| compound | system | theory | remark | effective coordination number (ECN) in cation layer 1, counting from the face with higher E_vac | effective coordination number (ECN) in cation layer 2, counting from the face with higher E_vac | effective coordination number (ECN) in cation layer 3, counting from the face with higher E_vac | effective coordination number (ECN) in cation layer 4, counting from the face with higher E_vac | effective coordination number (ECN) in cation layer 5, counting from the face with higher E_vac | effective coordination number (ECN) in cation layer 6, counting from the face with higher E_vac |
|---|---|---|---|---|---|---|---|---|---|
| a free-standing (101) film of 8 cation layers cut from tetragonal (P42/nmc) HfO2 | indexed on a 3.6 × 3.6 × 5.2 Å cell, with 4 × (O replaced by 2 F) on each face per 45 Å² cell | r2SCAN+rVV10 | not checked against measurements; it may have no barrier to the lower form; only metastable | 6.9 | 6.1 | 6.6 | 6.7 | 6.7 | 6.5 |
| slab model of the monoclinic Hf0.5Zr0.5O2 (011) surface (P21/c, free-standing, 8 cation layers) | Hf and Zr in alternate planes, at +3% biaxial strain, bare | r2SCAN+rVV10 | not checked against measurements | 4.9 | 6.3 | 6.5 | 6.6 | 6.6 | 6.6 |